DFT results

Q: What does HSE give for a C dangling bond (backed by three Si, a C adatom over a second-layer C) with added OH near the interface of SiO2 on the polar faces of 4H-SiC (depth 0.4 Å from interface 1 into amorphous SiO₂, 4H-SiC Si face (0001)) (remark: one site in one model; the site was built around H, so may be tight; a lower structure may be missing; the defect moves or rebonds away from this site; its depth differs with its charge; not checked against measurements)?
A: The binding energy (positive if bound) relative to a free OH radical (charge +1 before and after) is 2.31 eV and the binding energy (positive if bound) relative to a free OH radical (Fermi level at the VBM of 4H-SiC) is 3.25 eV.

Task: estimate the HISS result for a Ga dangling bond with three N back-bonds and added OH near the Si₃N₄ interface on the polar faces of Al₀.₂₅Ga₀.₇₅N (within Al₀.₂₅Ga₀.₇₅N at 0.6 Å from interface 1, formed by Si₃N₄ and the metal-polar (0001) surface of Al₀.₂₅Ga₀.₇₅N) (remark: one site in one model; the defect moves or rebonds away from this site; the site was built around H, so may be tight; a lower structure may be missing; the passivant also bonds to other atoms; its depth differs with its charge; not checked against measurements).
Answer: binding energy (positive if bound) relative to a free OH radical (Fermi level at the CBM of Al0.25Ga0.75N) 3.84 eV

Q: What does r²SCAN give for a Ge dangling bond (backed by two Si and one Ge) with added OH near the interface of SiO2 on relaxed Si0.5Ge0.5(001) (distance from interface 2 into the Si₀.₅Ge₀.₅: 0.5 Å) (remark: one site in one model; the site was built around H, so may be tight; a lower structure may be missing; not checked against measurements)?
A: The binding energy (positive if bound) relative to a free OH radical (charge 0 before and after) is 3.84 eV, the binding energy (positive if bound) relative to a free OH radical (Fermi level at the VBM of Si0.5Ge0.5) is 3.75 eV, the binding energy (positive if bound) relative to a free OH radical (Fermi level at mid-gap of Si0.5Ge0.5) is 3.45 eV and the binding energy (positive if bound) relative to a free OH radical (Fermi level at the CBM of Si0.5Ge0.5) is 3.15 eV.